crystal & symmetry & method & net spin moment [μB per atom] \\
\hline
tetragonal YScGe & No. 139 & r2SCAN & 0.29 \\
V3Fe & P4/mmm & r2SCAN & 0.04 \\
rhombohedral LiMn2Cr3O8 & No. 160 & r2SCAN+U & 0.50 \\
orthorhombic CuMg14VO16 & No. 47 & r2SCAN+U & 0.09 \\